DFT results

Formula & Space group & Case & Functional & Remark & Result \\
\hline
Eu2Hf2O7 & Fd-3m & S substituting for O (next to 4 Eu), 1 in 28 & r²SCAN & - & average DOS within approximately ±0.4 eV of the Fermi level 0.230 states/eV per atom; spin polarization near E$_F$ 96.43 %; total spin magnetic moment of the cell 48 μB; maximum site-projected spin moment 6.074 μB \\
In8Te3Se2S3 & Cm & neutral Se vacancy (site 1 of 2), 48-atom cell & HSE12s & - & average DOS within approximately ±0.4 eV of the Fermi level 0.258 states/eV per atom \\
NiZn2O4 & Imma & Cd substituting for Zn (6-fold site), 1 in 8 & LDA & - & average DOS within approximately ±0.4 eV of the Fermi level 0.402 states/eV per atom; total spin magnetic moment of the cell 0.000 μB; maximum site-projected spin moment 0.000 μB \\
In$_3$Te$_4$ & R$\bar{3}$m, No. 166 & Br atom occupying a Te lattice site (3-fold site), 1 in 16 & rVV10 & doubtful & average DOS within approximately ±0.4 eV of the Fermi level 0.323 states/eV per atom \\
Ta$_3$Nb$_2$VC$_6$ & P3m1, No. 156 & Ti atom occupying a Ta lattice site (site 2 of 3), 1 in 12 & r2SCAN+SOC & doubtful: the cells may differ in a second way, such as a distortion that only some of them made, so their differences needn't come from the stated change & average DOS within approximately ±0.4 eV of the Fermi level 0.352 states/eV per atom \\
Hf3Co2Ge3 & Cmcm & - & SOGGA & - & average DOS within approximately ±0.4 eV of the Fermi level 0.692 states/eV per atom \\
Y2HfPt3Si4 & P-4m2 & neutral Pt vacancy (8-fold site), 30-atom cell & PBEsol & - & average DOS within approximately ±0.4 eV of the Fermi level 0.387 states/eV per atom \\
HfRh$_6$Si$_4$ & P$\bar{6}$m2, No. 187 & Co atom occupying a Rh lattice site (5-fold site), 1 in 18 & HSE06 & - & average DOS within approximately ±0.4 eV of the Fermi level 0.273 states/eV per atom \\
Pd$_7$CuAu & Cm, No. 8 & - & AM05 & - & average DOS within approximately ±0.4 eV of the Fermi level 1.358 states/eV per atom \\
Sc$_8$GeAs$_5$ & I$\bar{4}$, No. 82 & - & SCAN+rVV10 & - & average DOS within approximately ±0.4 eV of the Fermi level 0.848 states/eV per atom \\
Ag & Fm$\bar{3}$m, No. 225 & substitutional Pb, 1 in 27 & PBEsol & doubtful & average DOS within approximately ±0.4 eV of the Fermi level 0.283 states/eV per atom \\
BaMg$_2$Au$_2$ & I4/mmm, No. 139 & - & r2SCAN-L & - & average DOS within approximately ±0.4 eV of the Fermi level 0.503 states/eV per atom \\
Ag12CuIn3 & P4/mmm & neutral Ag vacancy (site 4 of 5), 32-atom cell & HISS & - & average DOS within approximately ±0.4 eV of the Fermi level 0.261 states/eV per atom \\
Nb$_2$IrRh & P4/mmm, No. 123 & Ta atom occupying a Nb lattice site, 1 in 16 & r²SCAN & - & average DOS within approximately ±0.4 eV of the Fermi level 0.777 states/eV per atom \\
YRu$_4$Sn$_6$ & I$\bar{4}$2m, No. 121 & - & r²SCAN & - & average DOS within approximately ±0.4 eV of the Fermi level 0.562 states/eV per atom \\
BaNbAs & P4/nmm, No. 129 & neutral antisite As on the Nb sublattice, 24-atom cell & HSE06 & - & average DOS within approximately ±0.4 eV of the Fermi level 0.377 states/eV per atom \\
SrPtGa & P$\bar{6}$m2, No. 187 & neutral Ga monovacancy, 24-atom cell & LDA & - & average DOS within approximately ±0.4 eV of the Fermi level 0.581 states/eV per atom \\
Ta$_3$V$_4$Sn & P4/mmm, No. 123 & neutral Sn monovacancy, 32-atom cell & r2SCAN+SOC & - & average DOS within approximately ±0.4 eV of the Fermi level 1.166 states/eV per atom \\
PdNb$_2$Te$_6$ & - & two-dimensional structure & rev-vdW-DF2 & - & average DOS within approximately ±0.4 eV of the Fermi level 0.345 states/eV per atom \\
Y$_6$PAs$_5$ & C2/m, No. 12 & Zr atom occupying an Y lattice site (site 1 of 2), 1 in 18 & HSE06 & doubtful & average DOS within approximately ±0.4 eV of the Fermi level 0.108 states/eV per atom \\
La$_2$ScAg & P4mm, No. 99 & neutral antisite Sc on the Ag sublattice, 32-atom cell & PBEsol & - & average DOS within approximately ±0.4 eV of the Fermi level 1.367 states/eV per atom \\
Ru$_7$Co & P$\bar{6}$m2, No. 187 & - & PBEsol & - & average DOS within approximately ±0.4 eV of the Fermi level 0.899 states/eV per atom; spin polarization near E$_F$ -2.09 %; maximum site-projected spin moment 1.190 μB \\
BaAg$_2$Ga$_3$ & P6/mmm, No. 191 & - & HSE06 & - & average DOS within approximately ±0.4 eV of the Fermi level 0.339 states/eV per atom; shear modulus (VRH average) 31.04 GPa; polycrystalline Young's modulus (Hill) 78.70 GPa; C$_{11}$ 87.44 GPa; C$_{12}$ 38.25 GPa; C$_{13}$ 35.66 GPa \\
Ba$_2$Mg$_2$AlGa & Imma, No. 74 & - & PBEsol & - & average DOS within approximately ±0.4 eV of the Fermi level 0.769 states/eV per atom; mixing enthalpy with respect to P4/nmm BaMgGa and P4/nmm BaMgAl 1.189 meV/atom \\
SrCuGaN & P4/nmm, No. 129 & neutral antisite N on the Ga sublattice, 32-atom cell & r²SCAN & - & average DOS within approximately ±0.4 eV of the Fermi level 0.307 states/eV per atom \\
Zr4GaC2P & P-6m2 & - & optB88-vdW & - & average DOS within approximately ±0.4 eV of the Fermi level 0.421 states/eV per atom \\
VPd$_{12}$Ag$_3$ & P4/mmm, No. 123 & neutral Ag monovacancy (site 2 of 2), 32-atom cell & r²SCAN & - & average DOS within approximately ±0.4 eV of the Fermi level 0.969 states/eV per atom \\
ZrCu$_5$Al$_7$ & C2, No. 5 & neutral antisite Al on the Cu sublattice (next to 6 Al and 4 Cu), 26-atom cell & vdW-DF-cx & - & average DOS within approximately ±0.4 eV of the Fermi level 0.279 states/eV per atom \\
YLu$_3$Sc$_4$In$_4$O$_2$ & Amm2, No. 38 & - & r²SCAN & - & average DOS within approximately ±0.4 eV of the Fermi level 0.433 states/eV per atom; mixing enthalpy with respect to I4/mmm Y$_2$Sc$_2$In$_2$O and I4/mmm Lu$_2$Sc$_2$In$_2$O 1.146 meV/atom \\
Zr$_4$ZnN$_3$ & P6$_3$/mmc, No. 194 & neutral Zr monovacancy (6-fold site), 48-atom cell & HISS & - & average DOS within approximately ±0.4 eV of the Fermi level 0.323 states/eV per atom \\
Sr$_3$NbTi$_2$O$_9$ & P$\bar{3}$m1, No. 164 & neutral antisite Ti on the Sr sublattice (site 2 of 2), 30-atom cell & PBEsol & - & average DOS within approximately ±0.4 eV of the Fermi level 0.265 states/eV per atom \\
SrPtZn & Pnma & Pd substituting for Pt, 1 in 8 & HSE06 & - & average DOS within approximately ±0.4 eV of the Fermi level 0.285 states/eV per atom \\